Calculated properties

| Compound | Symmetry | Functional | Result |
|---|---|---|---|
| HoIr3B2 | P6/mmm | r²SCAN | shear modulus G 136 GPa; elastic modulus 348 GPa; Poisson's ratio ν 0.28; D_calc 15.9 g cm⁻³; bulk modulus under hydrostatic loading 267 GPa; elastic anisotropy index Aᵁ 0.41 |
| LaAuOSe | P2_1 | r²SCAN+rVV10 | conduction-band effective mass 0.83 m₀ |